First-principles data

bare Cu(111) slab, (cyclopentadienyl)tris(dimethylamido)hafnium adsorbed on a full inhibitor layer of isopropanol (bound by iPrOH → C3H7O* + ½ H2; 3.4 per nm²), 1.48 nm² cell by r²SCAN+rVV10 -> shortest hafnium–hydrogen distance, from the molecule to an inhibitor 3.01 angstrom, h(Hf) of the precursor above the uppermost heavy atom of the unperturbed layer 3.9 angstrom, Q<sub>Bader</sub>(adsorbate) 0.01 e